HISS predicts that an intermetallic TaAu5(100) slab [#12] (11.9-Å-thick slab) (remark: doubtful: it includes the strain energy of another functional's geometry) has a surface energy of 0.98 J/m². r²SCAN+rVV10 gives the (100) facet of strontium calcium niobium oxide (SrCaNb2O6) [#121] (11.2-Å-thick slab) a surface energy of 1.58 J/m². r²SCAN predicts that the (100) surface of YFe4As2 [P42/mnm] (3.6 Å film) (remark: doubtful) has a surface energy of 1.56 J/m². LDA gives the (100) surface of Co2PtSi2 [P4/mbm] (16.5 Å film) (remark: doubtful: it includes the strain energy of another functional's geometry) a surface energy of 2.41 J/m². GGA-PBEsol gives a TiSiSb(100) slab [#129] (5.4-Å-thick slab) a surface energy of 1.71 J/m². SevenNet-l3i5 (machine-learned potential) predicts that the (010) facet of copper vanadium oxide (CuVO3) [#8] (9.4-Å-thick slab) has a surface energy of 0.60 J/m². MS-B86bl gives the (001) facet of calcium chromium nitride (Ca3CrN3) [#63] (12.5-Å-thick slab) (remark: doubtful: it includes the strain energy of another functional's geometry) a surface energy of 0.67 J/m². HSE predicts that the (001) facet of lutetium zirconium oxide (Lu2ZrO5) [#63] (10.7-Å-thick slab) has a surface energy of 1.40 J/m². HSE predicts that an intermetallic FePt2Ga(100) slab [#139] (7.8-Å-thick slab) (remark: doubtful: it includes the strain energy of another functional's geometry) has a surface energy of 1.78 J/m². PET-OMat-S (machine-learned potential) gives an intermetallic Mn3Fe(100) slab [#139] (8.7-Å-thick slab) a surface energy of 2.70 J/m². PET-OMAD-S (machine-learned potential) predicts that an ordered Hg0.4Zn0.6Te(11-20) slab [#160] (8.8-Å-thick slab) has a surface energy of 0.21 J/m². GGA-PBEsol gives an intermetallic Ca2RhAl(11-20) slab [#160] (4.2-Å-thick slab) a surface energy of 0.78 J/m².